Simulation summary

crystal & system & theory & remark & result \\
\hline
non-crystalline Al2O3 with an areal fluorine density of 7.2 atoms nm⁻² & reaction HfCl4 → HfCl3* + Cl* at a full inhibitor layer of (dimethylamino)trimethylsilane (bound by SiMe3(NMe2) → SiMe3(NMe2)*; 0.9 per nm²), surface cell area 1.11 nm² & ωB97M-V//r2SCAN+rVV10 & not checked against measurements; from a constrained structure, not a true saddle; one patch of a glass that a learned potential made; the slab has a lower form & transition-state energy relative to the separated reactants -0.92 eV; energy barrier with respect to the adsorbed state 0.61 eV; ΔE_TS, inhibited minus uninhibited surface, each at its best site 0.59 eV \\
clean Cu(111) surface & reaction [C4H10O3P]* + HfI4 → I* + [C4H10O3P]HfI3* at a full inhibitor layer of butylphosphonic acid (bound by BuPO3H2 → PC4H10O3* + ½ H2; 5.4 per nm²), less one molecule per cell,, 1.48 nm² surface unit cell, gas-phase pressure of 10 Pa & transition-state theory on rev-vdW-DF2//r2SCAN+rVV10 & not checked against measurements; a lower path may exist; from a constrained structure, not a true saddle; the reference layer relaxed to a lower form; the top may be a constrained point on the way into the layer; with estimated vibrations & Arrhenius activation energy at 250 °C, relative to the adsorbed state 2.42 eV; lg(k/s⁻¹) for the reaction starting from the adsorbed state, 250 °C -10.2; log10(k_rev/s⁻¹) at 250 °C -8.0; decadic logarithm of the reaction probability per incident molecule at 250 °C -25.8 \\